Calculated properties

We ran rVV10 on As3SbSe2Te4 (R3m) (remark: without LO-TO splitting) and found that its highest-frequency Γ mode without LO–TO splitting is 189 1/cm.

We ran MACE-MPA-0 (machine-learned potential) on AsNb2P (R3m) and found that its C44 is 121.5 GPa, its Poisson's ratio (Hill) is 0.276, its vL (polycrystal) is 6.149 km/s, its speed of sound (shear waves, polycrystal) is 3.423 km/s and its θD from the mean sound velocity is 446.5 K.

We ran WC on ZrNbMo (P3m1) and found that its electronic DOS in a window of about ±0.2 eV centered on the Fermi energy is 1.155 states/eV per atom and its average Fermi velocity is 3.913 10⁵ m/s.

When Nb8SeTe3 (I4mm) is calculated with rVV10, the compression modulus is 66 GPa.

We ran DFT-PBEsol on AlIr2Sc (P4/mmm) (remark: doubtful: the cell and its end members may not have kept one structure) and found that its mixing enthalpy with respect to Pm-3m ScIr and Pm-3m AlIr is -1.028 meV/atom.

When AlIn2N4Sc (Cmmm) (under 3 GPa) is calculated with RS-DDH, the calculated electronic band gap is 2.10 eV.

We ran WC on Ba2Li2S5Zr (C2/m) ((001)-plane biaxial strain: +1%, cell clamped out of plane) and found that its calculated electronic band gap is 0.82 eV.

We ran MACE-MPA-0 (machine-learned potential) on copper(I) tetracyanoborate (P-43m) (-4.5% uniaxial strain parallel to [001]) (remark: without LO-TO splitting) and found that its highest-frequency Γ mode without LO–TO splitting is 2290 1/cm.

When Al2BaIn2Sr (P4mm) is calculated with DFT-HSE06, the calculated electronic band gap is 0.00 eV.

We ran rVV10 on bismuth tribromide (C2/m) ((001)-plane biaxial strain: +1%, cell clamped out of plane) and found that its lowest zone-center optical phonon frequency (negative if imaginary) is 32.70 1/cm.

We ran DFT-PBEsol on LaLuS2 (R-3m) and found that its product of resistivity and electron mean free path, averaged over directions is 13.08 10⁻¹⁶ Ω m², its basal-plane ρλ is 13.15 10⁻¹⁶ Ω m², its bulk resistivity × MFP, c direction is 12.94 10⁻¹⁶ Ω m², its Poisson's ratio (Hill) is 0.277, its vL (polycrystal) is 4.758 km/s and its speed of sound (shear waves, polycrystal) is 2.645 km/s.

We ran DFT-PBEsol on Hf6MoSi4V (C2/m) and found that its speed of sound (shear waves, polycrystal) is 2.380 km/s and its θD from the mean sound velocity is 309.2 K.

We ran HISS on As3HfHgLa (P2_1/m) and found that its calculated electronic band gap is 0.00 eV.

When B6Ni5Pt (Cm) is calculated with DFT-PBEsol, the E_form is -0.14 eV per atom.

We ran DFT-PBEsol on Cd2Mg2SSe2Te (P1) and found that its average volume per atom is 27.7 Å3/atom.

We ran optPBE-vdW on AgGa2Hf3 (P4/mmm) and found that its lowest zone-center optical phonon frequency (negative if imaginary) is 58.47 1/cm.

We ran SCAN+rVV10 on AcHgIO6 (P312) (under biaxial strain of +1.5% in the (0001) plane) and found that its strain-induced change in total energy is 4.541 meV/atom and its mean in-plane normal stress in the tension-positive convention is 3.179 GPa.

When Al2Ru3Ti (P-3m1) is calculated with PET-OMAD-S (machine-learned potential), the speed of sound (shear waves, polycrystal) is 3.349 km/s and the θD from the mean sound velocity is 468.1 K.

When B2Se6SnTi (R-3) is calculated with SOGGA, the lowest zone-center optical phonon frequency (negative if imaginary) is 22.93 1/cm.

We ran DFT-r2SCAN on SSc2 (P6_3mc) and found that its electronic DOS in a window of about ±0.2 eV centered on the Fermi energy is 0.920 states/eV per atom.

We ran DFT-r2SCAN on FGeSr (R-3m) and found that its mass density is 4.760 g/cm3, its average nearest-neighbor distance is 2.518 Å, its unit-cell edge length a is 4.086 Å, its cell length c is 25.95 Å and its mean radius of the first coordination shell around the germanium site is 2.565 Å.

We ran HISS on BrCa4Cl3Se2 (Cm) and found that its calculated electronic band gap is 4.81 eV.

We ran DFT-r2SCAN on CdMgPSb3Si2 (P1) (remark: doubtful) and found that its average electron effective mass is 0.21 m0.

When AgAlAu2 (Cm) is calculated with DFT-HSE06 (remark: doubtful: it includes the strain energy of another functional's geometry), the E_form is -0.22 eV per atom.

When InMgPdTi (P4mm) is calculated with vdW-DF, the average volume per atom is 19.4 Å3/atom.

We ran HSE03 on La2IrTe (R-3m) and found that its lowest zone-center optical phonon frequency (negative if imaginary) is 75.29 1/cm.

When face-centered cubic platinum (under biaxial strain of +0.75% in the (111) plane) is calculated with DFT-r2SCAN, the electrical resistivity at 300 K is 10.2 μΩ cm. Experimentally, unstrained Pt (Fm-3m) has a resistivity of 10.6 μΩ cm (wire).

We ran HISS+SOC on AgCl4In (I-4) (under 3 GPa) (remark: without LO-TO splitting) and found that its highest-frequency Γ mode without LO–TO splitting is 337 1/cm.

When Al3InP3Sb (Amm2) is calculated with vdW-DF-cx, the average volume per atom is 23.7 Å3/atom.

We ran DFT-PBEsol on Ga2MgN4Sn (I-42m) and found that its C13 is 127.4 GPa, its C33 is 222.7 GPa, its C44 is 113.6 GPa, its Poisson's ratio (Hill) is 0.286, its vL (polycrystal) is 6.822 km/s and its speed of sound (shear waves, polycrystal) is 3.732 km/s.

We ran DFT-PBEsol on Ag2Zn (I4/mmm) (+1.2% biaxial strain in the (100) plane) and found that its average volume per atom is 15.8 Å3/atom.

When half-Heusler HfNiPb is calculated with PET-OMat-S (machine-learned potential), the average volume per atom is 19.9 Å3/atom.